low-density amorphous InGaZnO4 (4.75 g/cm³), O atom (bonded to 2 Ga and 1 Zn; 2.82 Å from the defect) at interstitial H (charge +1; as a hydroxyl; nearest metals Ga at 2.4 Å, Zn at 2.5 Å, Zn at 2.7 Å, Zn at 2.7 Å and Zn at 3.2 Å)
functional: HSE06 on r²SCAN geometries
remark: such values missed their lab check; a learned potential made the glass
C_Q(¹⁷O): 5.16 MHz

SiO2(101) (α-cristobalite, 4.9 single silanols/nm²), band of the torsion of OH bonded to Si (one mode per cell) at the reacting site after the step O-SiH3* + H2O → O-SiH2(OH)* + H2 (earlier: SiH3(NiPr2) binds at O-H and loses NiPr2 as HNiPr2), 1.6 nm² surface cell
functional: r²SCAN+rVV10
remark: not checked against measurements; the product may have lower forms; less sure, as it couples to atoms that were held
integrated IR absorption intensity per cell, polarised along the surface normal: 69 km/mol